α-cristobalite SiO2(101) with 4.9 single silanols per nm², band of the rock of CH3 bonded to Si (mixed with the antisymmetric Si-C stretch of CH3 bonded to Si; the 2nd highest in wavenumber of 3 such; 2 modes per cell) at the reacting site before the step O-SiMe3* + [AlMe2(OiPr)]2 → O-Al2Me3(OiPr)2* + SiMe4 (earlier: SiMe3(NMe2) binds at O-H and loses NMe2 as HNMe2), 1.6 nm² cell
functional: GGA-PBEsol
remark: not checked against measurements; rough, from few k-points
in-plane IR intensity per cell (x + y): 82 km/mol